DFT results

[r2SCAN+U] CaY3Ti4O12 (space group #1): effective DOS Nv (T = 300 K) = 3.6e+20 per cm³
[DFT (r2SCAN)] SrIrSi (space group #198): electric field gradient Vzz at Ir = 25.9 ×10²¹ V/m², Ir-site field-gradient asymmetry parameter = 0.00